DFT results

[r²SCAN] NbOCl3·H2O (P21/m), window: 600 1400: wavenumber of the most intense Raman band in the 600–1400 cm⁻¹ region = 698 1/cm, absolute Raman efficiency of the dominant line in the 600–1400 cm⁻¹ window = 1862.2 10⁻⁹ per cm and steradian, total Raman scattering efficiency in the 600–1400 cm⁻¹ range (excluding LO modes) = 1864.7 10⁻⁹ per cm and steradian, integrated intensity of the strongest Raman peak between 600 and 1400 cm⁻¹ relative to the whole spectrum = 57 %, highest Γ-point phonon frequency without LO–TO splitting = 3634 1/cm